First-principles data

[DFT-r2SCAN] amorphous InGaZnO4 (cooled at 3 K/ps), In atom (with a share of the trapped electrons; neighbours O at 2.18, 2.24, 2.40, 2.44 and 2.44 Å; nearest metal Ga at 2.64 Å; 4.46 Å from the defect) at interstitial H (charge -1; as a hydroxyl; nearest metals Ga at 2.4 Å, Zn at 2.6 Å, Ga at 2.6 Å, In at 2.7 Å and In at 2.9 Å) (remark: such values missed their lab check, which had only other elements; a learned potential made the glass; metals trap two of the electrons, and in HSE06 such forms are almost never as stable as charge +1; includes a lasting rearrangement of the glass): nuclear quadrupole interaction constant C_Q(¹¹⁵In) = -388 MHz, asymmetry parameter of the nuclear quadrupole interaction = 0.17